First-principles data

freestanding ZrO$_2$ membrane with (001) faces and 6 cation layers, derived from the antipolar orthorhombic Pbca polymorph, indexed on a 10.1 × 5.3 × 5.1 Å cell, bare, doped with 2 N for O and 1 O vacancy per 53 Å² cell, dopants in the outermost cation layer | r2SCAN on r2SCAN+rVV10 geometries (remark: not checked against measurements; includes a lasting rearrangement of the host) | solution energy (taking up NH3 and giving off H2O): 2.529 eV per N | change on doping in the vacuum-level step (face near the dopants minus far face): 0.32 eV